With r2SCAN, we obtain for Ba2Pd4Zn3Ga in P-4m2 a width of the hyperbolic frequency range of 0.00 eV and a ⟨ε2^inter⟩ (800–2500 nm) of 40.